At the r²SCAN+rVV10 level, RbCuScSe3 [P21/m] shows an interband part of Im ε(ω) at a photon energy of 3 eV of 3.3 and an interband part of Im ε(ω) at a photon energy of 5 eV of 5.4.
According to r2SCAN meta-GGA, Ag2BiMnS4 [Pmn21] has an average volume per atom of 24.3 Å3/atom.
According to HSE06 hybrid DFT, Na2TlSbS4 [P-421c] has a theoretical energy gap of 2.71 eV.
At the r²SCAN+rVV10 shifted to the HSE06 gap level, Pm2TeS2 [P-3m1] shows a long-wavelength limit of the optical refractive index n∞ of 2.64, an electronic contribution to the dielectric constant of 6.95, a n(589 nm) of 2.85, a static electronic birefringence of 0.042, a birefringence at 589 nm of 0.068 and a threshold energy for direct absorption of 1 per micrometer of 2.87 eV.
According to r²SCAN+rVV10, HgSbP [P3m1] has an interband part of Im ε(ω) at a photon energy of 3 eV of 14 and an interband part of Im ε(ω) at a photon energy of 5 eV of 5.7.
At the r²SCAN+rVV10 shifted to the HSE06 gap level, K2CuAsCl6 [C2] shows a real part of the refractive index for E ∥ b at 589 nm of 2.17, a principal refractive index at 589 nm (axis inclined 18° to c) of 2.22 and a RI at 589 nm (vibration direction 56° from a) of 2.37.
According to r2SCAN meta-GGA, Hf3CoIrCuAl3 [P-6] (remark: metallic, and in good metals electrons carry most of the heat) has a B/G ratio of 1.84, a longitudinal wave speed cL of 5.07 km/s, a transverse elastic wave velocity vt of 2.84 km/s, an average elastic wave velocity vm of 3.17 km/s, a Debye characteristic temperature of 373 K and a minimum lattice thermal conductivity of 0.94 W/mK.
At the r2SCAN meta-GGA level, AgPdO2 [C2/m] shows a hole mass along the b-axis of 1.4 m0, a hole eff. mass (15° from c) of 1.8 m0 and a hole effective mass mh* at 15° from the (100) normal of 4.0 m0.
At the r2SCAN meta-GGA level, Sr2MnRh4Ge3 [P-4m2] shows a theoretical energy gap of 0.00 eV.
At the r2SCAN meta-GGA level, YTaRu2 [Fm-3m] shows a free-carrier plasma frequency of 2.62 eV, a square root of the mean-square Fermi velocity of 5.60 ×10⁵ m/s and a bulk resistivity × electron mean free path of 42.0 ×10⁻¹⁶ Ω m².
At the r2SCAN meta-GGA level, TaPt3Zn2 [P4/mmm] shows an intensity reflection coefficient at 450 nm of 54 %, an intensity reflection coefficient at 550 nm of 60 %, an intensity reflection coefficient at 633 nm of 63 % and an intensity reflection coefficient at 650 nm of 62 %.
At the r2SCAN meta-GGA level, La6GaGe2 [Immm] shows a total magnetic moment per atom of 0.06 μ_B/atom.
According to r2SCAN meta-GGA, Ca2RhP [Amm2] has an interband part of Im ε(ω) at a photon energy of 0.5 eV of 10, an interband part of Im ε(ω) at a photon energy of 0.75 eV of 5.9, an interband part of Im ε(ω) at a photon energy of 1 eV of 6.2, an interband part of Im ε(ω) at a photon energy of 1.25 eV of 10, an interband part of Im ε(ω) at a photon energy of 1.5 eV of 12 and an interband part of Im ε(ω) at a photon energy of 2 eV of 15.
At the r2SCAN meta-GGA level, CaYbNBr [R3m] shows a Br 4p PDOS per atom integrated over occupied states of 5.5 and a centroid of the occupied Br 4p PDOS (E_VBM = 0) of -6.47 eV.
At the r2SCAN meta-GGA level, Na2CuAlF7 [Imma] shows an average electron effective mass of 10.00 m0.
According to r²SCAN+rVV10, BiGaV2S6 [P21/m] has a critical temperature for antiferromagnetic order of 155 K, a mean-field critical temperature of 1020 K, a Curie–Weiss θ of 598 K, a magnon bandwidth of 501 meV and a highest magnon speed of 9.4 km/s.